Simulation summary

compound & symmetry & case & theory & result \\
\hline
ScAsS$_{3}$ & R3c, rhombohedral & - & PET-OMat-S (machine-learned potential) & lowest optical phonon at the zone centre (negative if imaginary) 70.57 cm⁻¹ \\
Mg2ZnO3 & P3m1 & at 12 GPa & N12-SX & computed smallest direct gap 4.627 eV \\